First-principles data

Compound & Symmetry & System & Theory & Remark & Result \\
\hline
InCu2Ga & P4/mmm & - & HSE & doubtful: it includes the strain energy of another functional's geometry & In3Ga–Cu3Ga mixing energy (Pm-3m endmembers as reference) 104.8 meV per atom \\
InCo4O8 & No. 216 & (001) facet, 12.2 Å film & GGA-PBEsol & - & near-Fermi-level density of states (DOS, window half-width ≈ 0.2 eV) 0.689 states/eV per atom; spin polarization near E_F -62.51 %; largest local magnetic moment (spin contribution) 0.378 μ_B \\
SnRuCe & No. 12 & (001) facet, 14.4 Å film & GGA-PBEsol & - & surface energy 1.32 J/m² \\
Cu3PSe4 & No. 215 & neutral Se vacancy defect (VSe), 32-atom cell, from the pure elements & GGA-PBEsol & - & defect formation energy 1.39 eV \\
Mg2Sc3Pt3 & P63/mcm & Pd substituting for Pt, 1 in 12 & r²SCAN & - & substitutional energy 0.92 eV \\
Sn4GeS5Se5 & - & neutral S vacancy defect (VS) (site 1 of 5) in a sheet, 30-atom cell & GGA-PBEsol & doubtful & work function φ 5.39 eV \\
LaZnAsN & P63mc & (11-20) surface, 6.0 Å film & GAM & doubtful: it includes the strain energy of another functional's geometry & surface energy 0.57 J/m² \\
Ni4PdFe & No. 12 & - & GGA-PBEsol & - & bulk elastic modulus 219 GPa \\
MnK2H6 & No. 225 & - & HSE & - & net spin moment 0.33 μB per atom \\
Au2Cs2I5Br & No. 42 & - & r²SCAN & - & V/N 41.4 Å^3/atom \\
Cd2KF5 & No. 71 & - & SevenNet-0 (machine-learned potential) & - & lowest zone-center optical phonon frequency (negative if imaginary) 26.34 cm⁻¹ \\
Pb4SnSe4Te & Cm & neutral Pb vacancy (site 4 of 4), 30-atom cell & r²SCAN & - & average outward breathing displacement of the defect's nearest neighbours 0.138 angstrom; largest host-atom relaxation distance 0.276 angstrom \\